Formula  Space group  Functional  Average volume per atom [Å³/atom]
Co2Hf3Ge3  Cmcm, orthorhombic  SevenNet-0 (machine-learned potential)  16.1